We ran PBE on Zr2CN in C2/m, monoclinic (ε_biax = +3.6% in the (001) plane) and found that its mean atomic volume is 13.3 Å^3/atom.